Simulation summary

## orthorhombic Ni5Ti in Cmmm, +0.75% biaxial strain parallel to (001)
MEAM (force field) results
average volume per atom: 11.7 Å3/atom